tetragonal FeCo<sub>2</sub>Ga<sub>4</sub> (I4/mmm), neutral antisite Fe on the Ga sublattice, 28-atom cell / DFT (r2SCAN) (remark: doubtful) / mean outward shift of the defect site's first shell of neighbours 0.015 Å / largest shift of a host atom 0.076 Å
rhombohedral BaSrPtZn (11-20) (R3m), 6.7 Å film / DFT (LDA) / density of states within about 0.2 eV of the Fermi level 0.700 states/eV per atom
monoclinic Ni<sub>8</sub>Cu<sub>3</sub> (100) (C2/m), 7.5 Å film / DFT-PBEsol / density of states within about 0.2 eV of the Fermi level 1.540 states/eV per atom / spin polarisation near the Fermi level -76.37 % / largest spin moment on one atom 0.748 μB
monoclinic Sr<sub>2</sub>YAgSe<sub>4</sub> (P2/m), neutral Se self-interstitial, 32-atom cell, from the pure elements / DFT (r2SCAN) / formation energy 1.0 eV
orthorhombic Fr<sub>2</sub>CdSe<sub>2</sub> (Ibam), neutral missing Cd atom, 30-atom cell, from the pure elements / hybrid DFT (HSE06) (remark: doubtful: it includes the strain energy of another functional's geometry) / formation energy 3.7 eV
tetragonal PdSe (P4<sub>2</sub>/m), substitutional Hf impurity at the Pd site (site 1 of 3), 1 in 16 / r²SCAN+SOC / density of states within about 0.4 eV of the Fermi level 0.225 states/eV per atom
trigonal Hf<sub>6</sub>FeTe<sub>2</sub> (P31m) / PBEsol+DMFT / largest lasting moment of a d shell in the paramagnet 0.238 μB / largest instantaneous moment of a d shell 1.742 μB
CsRbAuCl (R3m) / DFT-PBEsol / formation energy -1.0 eV per atom